Calculated properties

| Compound | Space group | Functional | Remark | Magnetic moment per atom [μB per atom] |
|---|---|---|---|---|
| monoclinic Cu2HgS2 | C2 | r2SCAN | - | 0.0 |
| tetragonal Ni2Te | P4/nmm | r²SCAN+rVV10 | - | 0.0 |
| monoclinic SnWO4 | C2/c | r2SCAN | - | 0.0 |
| hexagonal K2BaCd3 | P6_3/mmc | r2SCAN | - | 0.0 |
| rocksalt RaO | - | r²SCAN+rVV10 | - | 0.0 |
| rhombohedral NaBiMn2O6 | R-3 | r2SCAN | - | 0.0 |
| LiEuAs | P-62m | r2SCAN | - | 2.3 |
| rhombohedral ordered Mg0.75Cd0.25S | R-3m | HSEsol | - | 0.0 |
| tetragonal TlLaCu2O4 | P4/mmm | r²SCAN+rVV10 | - | 0.0 |
| BaLu2ZnO5 | Imm2 | r2SCAN | - | 0.0 |
| MgVSiO4 | Cmcm | r²SCAN+U | - | 0.0 |
| monoclinic NaCuFe2Te4 | Cm | r2SCAN | - | 0.0 |
| cubic Lu2BeSe4 | Fd-3m | r²SCAN+rVV10 | - | 0.0 |
| tetragonal ErBi2O4I | P4/mmm | PBE | 4f moments left out | 0.0 |
| NaMnO2 | I41/amd | r²SCANh | - | 0.0 |
| orthorhombic NiCu2 | Immm | r2SCAN | - | 0.0 |
| rhombohedral BaGeF6 | R-3m | r²SCAN+rVV10 | - | 0.0 |
| monoclinic Cs3Na2Ni2F12 | Cm | r²SCAN+U | the magnetic order is undecided | 0.1 |
| monoclinic Mn2CrO6 | Cm | r²SCAN+U | - | 0.0 |
| orthorhombic GeV5O12 | Cmmm | r2SCAN | - | 0.0 |
| monoclinic Ag4Cr5S10 | C2/m | r²SCAN+rVV10 | - | 0.4 |
| Y2CI2 | R-3m | r²SCAN+D4 | - | 0.0 |
| tetragonal SrMg5P4 | I-4m2 | LAK | - | 0.0 |
| ZrIr | Cmcm | r2SCAN | - | 0.0 |